At the PBEsol level, ordered Ta<sub>0.5</sub>Nb<sub>2.5</sub>Se<sub>12</sub>I [Cccm] (remark: doubtful: the cell and its end members may not have kept one structure) shows a formation energy referenced to the P4/mnc phases of Nb<sub>3</sub>Se<sub>12</sub>I and Ta<sub>3</sub>Se<sub>12</sub>I of -2.99 meV per atom.